Simulation summary

FeGa3 in P42/mnm, Mn substituting for Ga (3-fold site), 1 in 24 by r2SCAN (remark: doubtful) → net spin magnetisation per cell 6 Bohr magnetons, maximum local spin moment 4.008 Bohr magnetons
KNaSn2Cl6 in R3, rhombohedral, neutral point defect V_Cl (site 1 of 2), supercell size: 30 atoms by r2SCAN+D3(BJ)-ATM → net spin magnetisation per cell 1 Bohr magnetons, maximum local spin moment 0.272 Bohr magnetons
Ba2LaRuO6 in P-1, triclinic, point defect Se_O (site 3 of 3), substitution level 1/24 by TASK (remark: not the ground state) → net spin magnetisation per cell 11.97 Bohr magnetons, maximum local spin moment 2.185 Bohr magnetons
strontium dialuminate in C2/c, monoclinic, point defect Ag_Sr, substitution level 1/4 by r2SCAN+D3(BJ)-ATM → net spin magnetisation per cell 1 Bohr magnetons, maximum local spin moment 0.472 Bohr magnetons
Zr2N2O in I4/mmm, tetragonal, neutral point defect Zr_i, supercell size: 25 atoms by LDA (remark: doubtful: the moment doesn't fit the electron count, so bands are partly filled on this k-mesh) → net spin magnetisation per cell 1.776 Bohr magnetons, maximum local spin moment 1.011 Bohr magnetons
Ag2ZnSiS4 in Pc, monoclinic, point defect Sb_S (site 2 of 4), substitution level 1/16 by r2SCAN → net spin magnetisation per cell 1 Bohr magnetons, maximum local spin moment 0.245 Bohr magnetons
L12 VPd3, point defect Ag_V, substitution level 1/8 by HSE06 (remark: doubtful) → net spin magnetisation per cell 12.99 Bohr magnetons
TiSnS4 in I-4, In substituting for Ti, 1 in 5 by r2SCAN → net spin magnetisation per cell 0.999 Bohr magnetons, maximum local spin moment 0.110 Bohr magnetons
Ti2SnPtS8 in P3m1, trigonal, neutral point defect V_Ti (site 1 of 2), supercell size: 36 atoms by LDA (remark: doubtful: the moment doesn't fit the electron count, so bands are partly filled on this k-mesh) → net spin magnetisation per cell 0.623 Bohr magnetons, maximum local spin moment 0.064 Bohr magnetons
zinc-blende gallium arsenide, point defect Ir_Ga, substitution level 1/16 by DD-RSH-CAM → net spin magnetisation per cell 1.998 Bohr magnetons, maximum local spin moment 1.031 Bohr magnetons
Ba3Rh2BiO9 in P-3m1, neutral O vacancy (next to 1 Rh), 30-atom cell by PBEsol → net spin magnetisation per cell 4 Bohr magnetons, maximum local spin moment 0.680 Bohr magnetons
Cu2MnGeS4 in Pmn21, orthorhombic, neutral point defect Ge_Mn, supercell size: 32 atoms by PBEsol → net spin magnetisation per cell 15 Bohr magnetons, maximum local spin moment 4.003 Bohr magnetons
Ba2LaNbO6 in C2/m, monoclinic, point defect As_O (5-fold site), substitution level 1/24 by PBEsol → net spin magnetisation per cell 1 Bohr magnetons, maximum local spin moment 0.415 Bohr magnetons
Sr3ScCrO6 in R-3c, rhombohedral, point defect Ba_Sr, 16.7% Ba doping by r2SCAN (remark: not the ground state) → net spin magnetisation per cell 6 Bohr magnetons, maximum local spin moment 2.486 Bohr magnetons
AgNCO in R-3, neutral C-on-N antisite, 24-atom cell by PBEsol → net spin magnetisation per cell 1 Bohr magnetons, maximum local spin moment 0.148 Bohr magnetons
Mg2Ga3AlO8 in C2/m, neutral Ga vacancy (6-fold site), 28-atom cell by revTPSS → net spin magnetisation per cell 3 Bohr magnetons, maximum local spin moment 0.493 Bohr magnetons
antarcticite (CaH12O6Cl2), neutral point defect H_i, supercell size: 42 atoms by LDA (remark: doubtful: the cell's symmetry or starting geometry may have kept it from a lower structure) → net spin magnetisation per cell 0.000 Bohr magnetons, maximum local spin moment 0.000 Bohr magnetons
SrTiF6 in Fm-3m, In substituting for Ti, 1 in 4 by LDA+U → net spin magnetisation per cell 0.993 Bohr magnetons, maximum local spin moment 0.106 Bohr magnetons
Li2O in Pnma, P substituting for O, 1 in 16 by r2SCAN → net spin magnetisation per cell 1 Bohr magnetons, maximum local spin moment 0.401 Bohr magnetons
K2AgSb in Cmcm, orthorhombic, point defect Cd_Ag, substitution level 1/8 by PBEsol (remark: doubtful) → net spin magnetisation per cell 0.243 Bohr magnetons, maximum local spin moment 0.015 Bohr magnetons
Al2SiO5 in Pnnm, Pb substituting for Al (5-fold site), 1 in 8 by r2SCAN+rVV10 → net spin magnetisation per cell 1 Bohr magnetons, maximum local spin moment 0.191 Bohr magnetons
tantala in Cmmm, orthorhombic, point defect Pd_Ta, substitution level 1/8 by LDA → net spin magnetisation per cell 0.962 Bohr magnetons, maximum local spin moment 0.198 Bohr magnetons
FrRb2TaTe4 in I-42m, tetragonal, neutral point defect V_Ta, supercell size: 32 atoms by r2SCAN → net spin magnetisation per cell 3 Bohr magnetons, maximum local spin moment 0.481 Bohr magnetons
zinc metagermanate ilmenite, point defect Fe_Ge, substitution level 1/8 by mBEEF → net spin magnetisation per cell 2 Bohr magnetons, maximum local spin moment 1.765 Bohr magnetons